Simulation summary

Within r2SCAN+rVV10, adsorbed AsH₃ on amorphous HfO₂ at an OH coverage of 6.7 groups per nm² (molecular adsorption, coverage 0.84 nm⁻²) (remark: one small patch, and a learned potential made the glass) is found to have a shortest adsorbate–surface As–Hf distance of 3.15 Å and a largest Δd(As-H) on adsorption of -0.007 Å.